[rev-vdW-DF2//r²SCAN+rVV10] (011̄2) facet of InF₃, ligand transfer F* + Ga(NMe2)3 → NMe2* + GaF(NMe2)2, which hands NMe2 to a top In atom (originally bonded to 6 F), 1.17 nm^2 surface supercell (remark: r2SCAN+rVV10 missed its lab check on barriers; a higher saddle may lie on the way; a lower path may exist; a structure isn't fully relaxed; its electronic state is in doubt; the product has a lower form; the saddle may be that of another motion): Ea,overall (largest rise from any state to a later one, incl. desorption) = 3.54 eV
[BEEF-vdW on rescaled rev-vdW-DF2 geometries] migration of the N atom deeper into Ru at its (101̄0) surface, 3 N adatoms per cell (4.3 per nm²), the least tightly bound one going from its lowest-energy adsorbed state to its lowest-energy absorbed state up to 2.15 Å deep, the rest staying on the surface (remark: not checked against measurements): ZPE-uncorrected overall barrier = 1.53 eV
[RPBE//r²SCAN+rVV10] F-covered monoclinic HfO₂(1̄11), 18.3 F atoms/nm², ligand transfer F* + AlCl(CH3)2 → CH3* + AlFCl(CH3), which hands CH3 to a top Hf atom (originally bonded to 5 F and 3 O), 1.31 nm^2 surface supercell (remark: r2SCAN+rVV10 missed its lab check on barriers; a higher saddle may lie on the way; a more strongly bound state lies off this path; other bonds change too; the barrier may be largely the molecule's release from another site; the starting site has a lower form; the surface is metastable, as it has a lower form): Ea,overall (largest rise from any state to a later one, incl. desorption) = 1.19 eV
[r²SCAN+rVV10 on rescaled rev-vdW-DF2 geometries] F in-diffusion at Al-terminated RuAl(100), 7 F adatoms per cell (9.8 per nm²), the least tightly bound one going from its lowest-energy adsorbed state to its lowest-energy absorbed state up to 2.15 Å deep, the rest staying on the surface (remark: not checked against measurements; the saddle leads to a state with another adatom moved): ZPE-uncorrected overall barrier = 2.57 eV